Calculated properties

Formula & Space group & Theory & Remark & Maximum polar LO phonon wavenumber [1/cm] \\
\hline
SrSiF6 & R-3m & r2SCAN meta-GGA & has imaginary modes & 840 \\
Cu2UO10P2 & C2/m & r2SCAN and HSE06 & - & 1216 \\